Calculated properties

According to HSE06 on r²SCAN geometries, (10-10) cleavage through a layer of interstitial H in gallium nitride (P63mc, No. 186) (wurtzite phase, H areal density 3.02 nm⁻², i.e. 1 per 2 in-plane primitive cells, no net charge, cleavage between atomic layers separated by 1.84 Å, mixed Ga/N termination on each side) (remark: not checked against measurements) has an E_seg per H atom (bulk → relaxed cleavage surface, negative values weaken cohesion) of -3.65 eV, a relative shift of the relaxed separation work from the pure-crystal value of -49.2 % and a relaxed cleavage energy (sum over both faces) of 1.821 J/m².